First-principles data

Ge, doped with 10^20.7 cm⁻³ Ga, grown at 500 °C was studied in VASP (PBEsol), where its log₁₀ of the valence-band hole concentration in cm⁻³ equals 20.70. Nb-doped (10^16 cm⁻³) WS$_{2}$ alloyed with 25% MoS$_{2}$ and grown at 1025 °C with an anion share of 1 was studied in VASP (PBEsol with hybrid band edges), where its log₁₀ of the valence-band hole concentration in cm⁻³ equals 15.69, its acceptor ionization energy equals 0.184 eV, its log10 dopant solubility [cm^-3] equals 20.42 and its thermodynamic supersaturation equals -1.78 eV. 4H-SiC, doped with 10^20 cm⁻³ Al, grown at 2100 °C with anion share 1 and 10^−4 bar of hydrogen, annealed at 1600 °C was studied in HSE06 defect energies in mass action (remark: hydrogen from H2 or its compound with the anion, whichever gives it the lower chemical potential), where its log₁₀ of the valence-band hole concentration in cm⁻³ equals 18.92, its log10 dopant solubility [cm^-3] equals 20.20 and its thermodynamic supersaturation equals -0.172 eV. 10^19.25 cm⁻³ As-doped ZnTe from growth at 1000 °C and anion share 0.22 was studied in VASP (PBEsol with hybrid band edges), where its log₁₀ of the valence-band hole concentration in cm⁻³ equals 19.23, its log₁₀(compensating charge density/cm⁻³) equals 17.94 and its thermodynamic supersaturation equals -0.160 eV. Within VASP (PBEsol with hybrid band edges), 10^17.05 cm⁻³ Zn-doped GaP from growth at 800 °C and anion share 0.7 is found to have a log₁₀ of the valence-band hole concentration in cm⁻³ of 17.02, a log10 dopant solubility [cm^-3] of 18.99 and a thermodynamic supersaturation of -0.802 eV. Within VASP (PBEsol with hybrid band edges), 10^19.8 cm⁻³ Na-doped SnS from growth at 600 °C and anion share 1 is found to have a log₁₀ of the valence-band hole concentration in cm⁻³ of 19.86, a log₁₀(compensating charge density/cm⁻³) of 14.56, a log10 dopant solubility [cm^-3] of 20.41 and a thermodynamic supersaturation of -0.251 eV. GaP with 45% GaAs, doped with 10^18.8 cm⁻³ Mg and 10^18.2 cm⁻³ Te, grown at 1000 °C with anion share 0.78 and 10^−2 bar of hydrogen, annealed at 500 °C was studied in HSE (33% exact exchange) defect energies in mass action, where its log₁₀ of the valence-band hole concentration in cm⁻³ equals 18.67, its log10 dopant solubility [cm^-3] equals 19.01 and its thermodynamic supersaturation equals -0.114 eV. GaAs, doped with 10^16.6 cm⁻³ Mg, grown at 700 °C with anion share 0.5 was studied in HSE (33% exact exchange) defect energies with PBEsol corrections in mass action, where its log₁₀ of the valence-band hole concentration in cm⁻³ equals 16.59. Within our DFT code (r2SCAN), P-doped (10^17.85 cm⁻³) MoS$_{2}$ alloyed with 15% WS$_{2}$ and grown at 650 °C with an anion share of 0.62 is found to have a log₁₀ of the valence-band hole concentration in cm⁻³ of 17.44, a log10 dopant solubility [cm^-3] of 17.88 and a thermodynamic supersaturation of -0.00809 eV. SnO doped to 10^19.72 cm⁻³ with sodium, grown at 700 °C in 10^−2 bar of hydrogen with the anion chemical potential a fraction 1 of the way from the anion-poor to the anion-rich limit, and subsequently annealed at 250 °C was studied in VASP (PBEsol with hybrid band edges) (remark: hydrogen from H2 or its compound with the anion, whichever gives it the lower chemical potential), where its log₁₀ of the valence-band hole concentration in cm⁻³ equals 19.64, its log₁₀(compensating charge density/cm⁻³) equals 16.54 and its thermodynamic supersaturation equals 0.135 eV. AlSb, doped with 10^18.35 cm⁻³ Be, grown at 600 °C with anion share 0.55 was studied in our DFT code (r2SCAN), where its log₁₀ of the valence-band hole concentration in cm⁻³ equals 18.33, its acceptor ionization energy equals 0.0293 eV and its thermodynamic supersaturation equals -0.359 eV. Within VASP (PBEsol with hybrid band edges), GaAs doped to 10^18.75 cm⁻³ with zinc, grown at 550 °C in 10^−3.5 bar of hydrogen with the anion chemical potential a fraction 0.5 of the way from the anion-poor to the anion-rich limit, and subsequently annealed at 350 °C is found to have a log₁₀ of the valence-band hole concentration in cm⁻³ of 18.75, a log₁₀(compensating charge density/cm⁻³) of 14.41 and a thermodynamic supersaturation of -0.184 eV. ZnTe–CdTe alloy (10% CdTe) doped with P to 10^19 cm⁻³, grown at 950 °C, anion share 0.15 and a hydrogen partial pressure of 10^0 bar, with a post-growth anneal at 400 °C was studied in our DFT code (r2SCAN), where its log₁₀ of the valence-band hole concentration in cm⁻³ equals 19.00, its acceptor ionization energy equals 0.0452 eV, its log₁₀(compensating charge density/cm⁻³) equals 13.99 and its thermodynamic supersaturation equals -0.726 eV. WS2, doped with 10^20.55 cm⁻³ Nb, grown at 925 °C with anion share 0.7 and 10^−3.5 bar of hydrogen, annealed at 425 °C was studied in VASP (PBEsol with hybrid band edges) (remark: hydrogen from H2 or its compound with the anion, whichever gives it the lower chemical potential), where its log₁₀ of the valence-band hole concentration in cm⁻³ equals 20.55, its acceptor ionization energy equals 0.186 eV and its thermodynamic supersaturation equals 0.173 eV. InAs–GaAs alloy (47% GaAs) doped with Be to 10^16.1 cm⁻³, grown at 500 °C, anion share 0.2 and a hydrogen partial pressure of 10^−1 bar, with a post-growth anneal at 400 °C was studied in VASP (PBEsol with hybrid band edges), where its log₁₀ of the valence-band hole concentration in cm⁻³ equals 16.10, its acceptor ionization energy equals 0.0173 eV, its log10 dopant solubility [cm^-3] equals 18.39 and its thermodynamic supersaturation equals -0.592 eV. gallium-doped Si–41% Ge alloy grown at 400 °C with a dopant concentration of 10^20 cm⁻³ was studied in HSE (25% exact exchange in Si, 33% in Ge) defect energies with mass action, where its log₁₀ of the valence-band hole concentration in cm⁻³ equals 20.00 and its thermodynamic supersaturation equals 0.349 eV. MgTe–ZnTe alloy (50% ZnTe) doped with Li to 10^18.3 cm⁻³, grown at 1000 °C, anion share 0.75 and a hydrogen partial pressure of 10^0 bar, with a post-growth anneal at 450 °C was studied in our DFT code (r2SCAN), where its log₁₀ of the valence-band hole concentration in cm⁻³ equals 17.93, its acceptor ionization energy equals 0.126 eV, its log10 dopant solubility [cm^-3] equals 20.87 and its thermodynamic supersaturation equals -0.801 eV. 10^19.5 cm⁻³ Na-doped SnSe from growth at 500 °C and anion share 1 was studied in HSE (33% exact exchange) defect energies in mass action, where its log₁₀ of the valence-band hole concentration in cm⁻³ equals 19.52, its log₁₀(compensating charge density/cm⁻³) equals 15.47, its log10 dopant solubility [cm^-3] equals 19.61 and its thermodynamic supersaturation equals -0.0349 eV. GaSe grown in a hydrogen ambient (10^−2.5 bar, 900 °C, anion share 0.75) with Cd at a doping level of 10^17.2 cm⁻³ was studied in VASP (PBEsol), where its log₁₀ of the valence-band hole concentration in cm⁻³ equals 5.658, its log₁₀(compensating charge density/cm⁻³) equals 17.48 and its thermodynamic supersaturation equals -0.434 eV. GaAs–AlAs alloy (25% AlAs) doped with Be to 10^18.35 cm⁻³, grown at 850 °C, anion share 0.65 and a hydrogen partial pressure of 10^−1 bar, with a post-growth anneal at 400 °C was studied in VASP (PBEsol with hybrid band edges), where its log₁₀ of the valence-band hole concentration in cm⁻³ equals 18.23, its acceptor ionization energy equals 0.0324 eV, its log₁₀(compensating charge density/cm⁻³) equals 15.72 and its thermodynamic supersaturation equals -0.738 eV. Within VASP (PBEsol), Cu$_{2}$O doped to 10^16.1 cm⁻³ with nitrogen, grown at 650 °C in 10^−2 bar of hydrogen with the anion chemical potential a fraction 1 of the way from the anion-poor to the anion-rich limit, and subsequently annealed at 650 °C (remark: hydrogen from H2 or its compound with the anion, whichever gives it the lower chemical potential) is found to have a log₁₀ of the valence-band hole concentration in cm⁻³ of 20.34 and an acceptor ionization energy of 0.145 eV. silicon containing 10^20.4 Ga atoms/cm³ and 10^20 Sn atoms/cm³ as grown in a 10^−3 bar hydrogen ambient at 1200 °C was studied in VASP (PBEsol with hybrid band edges), where its log₁₀ of the valence-band hole concentration in cm⁻³ equals 20.40 and its acceptor ionization energy equals 0.0431 eV. MoS$_{2}$ doped with tantalum (10^18.5 cm⁻³) and oxygen (10^16.6 cm⁻³) and annealed at 600 °C following growth at 600 °C in 10^−4 bar of hydrogen with anion share 1 was studied in our DFT code (r2SCAN) (remark: hydrogen from H2 or its compound with the anion, whichever gives it the lower chemical potential), where its log₁₀ of the valence-band hole concentration in cm⁻³ equals 18.02, its acceptor ionization energy equals 0.0980 eV and its thermodynamic supersaturation equals 0.0941 eV. 10^19.55 cm⁻³ Be-doped GaSb from growth at 630 °C and anion share 0.7 was studied in HSE (33% exact exchange) defect energies in mass action, where its log₁₀ of the valence-band hole concentration in cm⁻³ equals 19.55, its log₁₀(compensating charge density/cm⁻³) equals 15.13, its log10 dopant solubility [cm^-3] equals 20.01 and its thermodynamic supersaturation equals -0.205 eV.